{"compound": "monoclinic Ca2AgScTe4", "space_group": "P2/m, No. 10", "method": "r2SCAN + SOC", "remark": "The undoped crystal's own electrons and holes change the coefficient by 10 μV/K or more up to 10¹⁹ per cm³ at 600 K and up to 10²⁰ at 900 K, and the second set's often at heavier doping and lower temperature too. Those values, of which some even have their sign reversed, hang on the gap, and on giving electrons and holes the same relaxation time. r2SCAN usually makes a gap too narrow. HSE06 gives these bands a gap of 0.77 eV", "equilibrium electron-hole pair density of the undoped crystal at room temperature [per cm³]": 3.5e+16, "equilibrium electron-hole pair density of the undoped crystal at 600 K [per cm³]": 2.4e+18, "equilibrium electron-hole pair density of the undoped crystal at 900 K [per cm³]": 1.4e+19}
{"compound": "tetragonal Hf2ZrNi4Bi2Sb2", "space_group": "I-42m, No. 121", "method": "HSE06 + SOC", "equilibrium electron-hole pair density of the undoped crystal at room temperature [per cm³]": 2e+14, "equilibrium electron-hole pair density of the undoped crystal at 600 K [per cm³]": 2.3e+17, "equilibrium electron-hole pair density of the undoped crystal at 900 K [per cm³]": 3.5e+18}
{"compound": "monoclinic NbO2", "space_group": "P21/c, No. 14", "method": "r2SCAN + SOC", "remark": "The undoped crystal's own electrons and holes change the coefficient by 10 μV/K or more up to 10¹⁹ per cm³ at 600 K and up to 10²⁰ at 900 K, and the second set's often at heavier doping and lower temperature too. Those values, of which some even have their sign reversed, hang on the gap, and on giving electrons and holes the same relaxation time. r2SCAN usually makes a gap too narrow. HSE06 gives these bands a gap of 1.16 eV", "equilibrium electron-hole pair density of the undoped crystal at room temperature [per cm³]": 2.6e+16, "equilibrium electron-hole pair density of the undoped crystal at 600 K [per cm³]": 4.5e+18, "equilibrium electron-hole pair density of the undoped crystal at 900 K [per cm³]": 3.7e+19}
{"compound": "RhAs2", "space_group": "P21/c", "method": "HSE06 + SOC", "equilibrium electron-hole pair density of the undoped crystal at 600 K [per cm³]": 1.7e+17, "equilibrium electron-hole pair density of the undoped crystal at 900 K [per cm³]": 3.6e+18}
{"compound": "orthorhombic ordered GeTe0.5Se0.5", "space_group": "Pmc21, No. 26", "method": "r2SCAN + SOC", "remark": "The undoped crystal's own electrons and holes change the coefficient by 10 μV/K or more up to 10¹⁹ per cm³ at 600 K and up to 10²⁰ at 900 K, and the second set's often at heavier doping and lower temperature too. Those values hang on the gap, and on giving electrons and holes the same relaxation time. r2SCAN usually makes a gap too narrow. HSE06 gives these bands a gap of 0.36 eV", "equilibrium electron-hole pair density of the undoped crystal at room temperature [per cm³]": 7e+16, "equilibrium electron-hole pair density of the undoped crystal at 600 K [per cm³]": 3.7e+18, "equilibrium electron-hole pair density of the undoped crystal at 900 K [per cm³]": 2e+19}
{"compound": "o-SiP2", "space_group": "Pbam, No. 55", "method": "r2SCAN + SOC", "equilibrium electron-hole pair density of the undoped crystal at 900 K [per cm³]": 3.4e+16}
{"compound": "orthorhombic TaRhGe", "space_group": "Pnma, No. 62", "method": "r2SCAN + SOC", "remark": "The undoped crystal's own electrons and holes change the coefficient by 10 μV/K or more up to 10²¹ per cm³ at 300 K, up to 10²¹ at 600 K and up to 10²¹ at 900 K, and the second set's often at heavier doping and lower temperature too. Those values hang on the overlap, and on giving electrons and holes the same relaxation time. HSE06 gives these bands no gap", "equilibrium electron-hole pair density of the undoped crystal at room temperature [per cm³]": 3.8e+20, "equilibrium electron-hole pair density of the undoped crystal at 600 K [per cm³]": 5.3e+20, "equilibrium electron-hole pair density of the undoped crystal at 900 K [per cm³]": 7.8e+20}
{"compound": "monoclinic ordered Hg0.5Zn0.5Se", "space_group": "Cm, No. 8", "method": "HSE06 + SOC", "equilibrium electron-hole pair density of the undoped crystal at 600 K [per cm³]": 2.5e+15, "equilibrium electron-hole pair density of the undoped crystal at 900 K [per cm³]": 8.2e+16}
{"compound": "monoclinic Au2AsP2", "space_group": "C2/m, No. 12", "method": "r2SCAN + SOC", "remark": "The undoped crystal's own electrons and holes change the coefficient by 10 μV/K or more up to 10²⁰ per cm³ at 300 K, up to 10²⁰ at 600 K and up to 10²⁰ at 900 K, and the second set's often at heavier doping and lower temperature too. Those values, of which some even have their sign reversed, hang on the overlap, and on giving electrons and holes the same relaxation time. r2SCAN can close a real gap. HSE06 gives these bands no gap", "equilibrium electron-hole pair density of the undoped crystal at room temperature [per cm³]": 2.8e+19, "equilibrium electron-hole pair density of the undoped crystal at 600 K [per cm³]": 3.9e+19, "equilibrium electron-hole pair density of the undoped crystal at 900 K [per cm³]": 6.1e+19}
{"compound": "K2Se2", "space_group": "P-62m", "method": "HSE06 + SOC", "equilibrium electron-hole pair density of the undoped crystal at 900 K [per cm³]": 1.2e+16}
{"compound": "rhombohedral CuInS2", "space_group": "R3m, No. 160", "method": "HSE06 + SOC", "equilibrium electron-hole pair density of the undoped crystal at room temperature [per cm³]": 3.6e+18, "equilibrium electron-hole pair density of the undoped crystal at 600 K [per cm³]": 1.4e+19, "equilibrium electron-hole pair density of the undoped crystal at 900 K [per cm³]": 2.9e+19}
{"compound": "AgIn5Se8", "space_group": "P-42m", "method": "r2SCAN + SOC", "remark": "The undoped crystal's own electrons and holes change the coefficient by 10 μV/K or more up to 10¹⁸ per cm³ at 600 K and up to 10¹⁹ at 900 K, and the second set's often at heavier doping and lower temperature too. Those values, of which some even have their sign reversed, hang on the gap, and on giving electrons and holes the same relaxation time. r2SCAN usually makes a gap too narrow. HSE06 gives these bands a gap of 1.19 eV", "equilibrium electron-hole pair density of the undoped crystal at 600 K [per cm³]": 7.6e+16, "equilibrium electron-hole pair density of the undoped crystal at 900 K [per cm³]": 1.2e+18}
{"compound": "orthorhombic Ga5As2PS3", "space_group": "Pmm2, No. 25", "method": "r2SCAN + SOC", "equilibrium electron-hole pair density of the undoped crystal at 900 K [per cm³]": 2.5e+15}
{"compound": "TaCl4", "space_group": "C2/m", "method": "r2SCAN + SOC", "remark": "The undoped crystal's own electrons and holes change the coefficient by 10 μV/K or more up to 10¹⁹ per cm³ at 900 K, and the second set's often at heavier doping and lower temperature too. Those values, of which some even have their sign reversed, hang on the gap, and on giving electrons and holes the same relaxation time. r2SCAN usually makes a gap too narrow. HSE06 gives these bands a gap of 2.09 eV; The holes are so heavy that they may hop rather than move in bands, which the calculation assumes", "equilibrium electron-hole pair density of the undoped crystal at 900 K [per cm³]": 3.4e+17}
{"compound": "SrCu4Sn2", "space_group": "I4/mcm", "method": "r2SCAN + SOC", "remark": "The undoped crystal's own electrons and holes change the coefficient by 10 μV/K or more up to 10²¹ per cm³ at 300 K, up to 10²¹ at 600 K and up to 10²¹ at 900 K, and the second set's often at heavier doping and lower temperature too. Those values, of which some even have their sign reversed, hang on the overlap, and on giving electrons and holes the same relaxation time. r2SCAN can close a real gap", "equilibrium electron-hole pair density of the undoped crystal at room temperature [per cm³]": 2.5e+21, "equilibrium electron-hole pair density of the undoped crystal at 600 K [per cm³]": 2.5e+21, "equilibrium electron-hole pair density of the undoped crystal at 900 K [per cm³]": 2.6e+21}
{"compound": "hexagonal TiS2", "space_group": "P63mc, No. 186", "method": "HSE06 + SOC", "equilibrium electron-hole pair density of the undoped crystal at 600 K [per cm³]": 2.2e+17, "equilibrium electron-hole pair density of the undoped crystal at 900 K [per cm³]": 3.9e+18}